Calculated properties

Formula, Space group, Case, Theory, Calculated band gap Eg [eV], measured
Rb2K2HgP2, R-3m, -, PBEsol, 0.9, -
hexagonal W3NbSe6Te2, "P-6m2, #187", -, HSE06+D3(BJ), 0.0, -
orthorhombic AlCu3Ta, "Cmcm, #63", -, HSE06, 0.0, -
monoclinic Te4As3PS2, "Cm, #8", -, rVV10, 0.3, -
monoclinic PtSn2TaS8, "P2/m, #10", -, HSE06, 0.0, -
SrLa2PbO6, R-3, on the lattice of CaLa2PbO6, LDA, 2.8, -
Ge3SiC2, Cm, -, r²SCAN-L, 0.0, -
rhombohedral AlInO3, "R3c, #161", -1% biaxial strain in the (0001) plane, GW (G₀W₀@r²SCAN), 4.7, -
tetragonal GaPtSc2, "P4/mmm, #123", -, MS-B86bl, 0.0, -
trigonal Ta2Mg4O9, "P3, #143", -, LDA, 0.0, -
beta1-trinickel silicide, -, "+2% biaxial strain in the (110) plane, other dimensions held", PBEsol, 0.0, "unstrained Ni3Si (Pm-3m): band gap = 0 eV (metallic, no gap)"
rhombohedral Al7NP6, "R3m, #160", on the lattice of Ga7NP6, HSE06, 1.6, -